Simulation summary

r²SCAN predicts that intermetallic TiNbAl₆ (space group Cmme, orthorhombic) (P = 2 GPa) has a near-Fermi-level density of states (DOS, window half-width ≈ 0.4 eV) of 0.285 states/eV per atom. r²SCAN predicts that Cu4In3Bi (space group Cm) has a near-Fermi-level density of states (DOS, window half-width ≈ 0.4 eV) of 0.333 states/eV per atom and a relative energy vs. Pmm2 ordering of -7.086 meV/atom. DFT-LDA predicts that carbon dioxide (space group Fm3̄m, cubic) has a near-Fermi-level density of states (DOS, window half-width ≈ 0.4 eV) of 0.554 states/eV per atom and a total energy with respect to the R3̄c structure of 3360 meV/atom. DFT-LDA predicts that Re3VS6Se2 (space group P3m1) has a near-Fermi-level density of states (DOS, window half-width ≈ 0.4 eV) of 0.823 states/eV per atom, a spin polarization near EF of 2.16 % and a maximum local spin moment of 0.441 μB. GGA-PBEsol predicts that Zr₆C₂O (space group P4₂/mnm, tetragonal) has a near-Fermi-level density of states (DOS, window half-width ≈ 0.4 eV) of 0.597 states/eV per atom, a Hill shear modulus of 87.85 GPa, a Young's modulus E in the Hill approximation of 224.9 GPa, an elastic stiffness c11 of 243.0 GPa, an elastic stiffness c12 of 164.2 GPa and an elastic stiffness c13 of 97.65 GPa. N12 predicts that barium iridium aluminum oxide (BaIrAlO₆) (space group P3̄1m, trigonal) has a near-Fermi-level density of states (DOS, window half-width ≈ 0.4 eV) of 0.760 states/eV per atom, a spin polarization near EF of -0.50 %, a maximum local spin moment of 0.117 μB and a relative energy vs. P312 ordering of 197.6 meV/atom. r²SCAN predicts that CuMoF6 (space group P63/mmc) has a near-Fermi-level density of states (DOS, window half-width ≈ 0.4 eV) of 0.375 states/eV per atom, a spin polarization near EF of 96.58 % and a maximum local spin moment of 0.882 μB. r²SCAN predicts that intermetallic NiPd₃Au₃Al (space group Ama2, orthorhombic) (remark: doubtful) has a near-Fermi-level density of states (DOS, window half-width ≈ 0.4 eV) of 0.436 states/eV per atom.